DFT results

CHCHCCHCHC* dissociation to CCHCHCCHC* + H* at the (10-11) surface of ruthenium was studied in rev-vdW-DF2 (remark: not checked against measurements), where its reaction energy E_rxn, non-interacting separate adsorbates equals -0.52 eV.
Within optB88-vdW//rev-vdW-DF2, COOH* dissociation to COH* + O* at the (110) surface of molybdenum (remark: not checked against measurements) is found to have a reaction energy E_rxn, non-interacting separate adsorbates of -1.50 eV.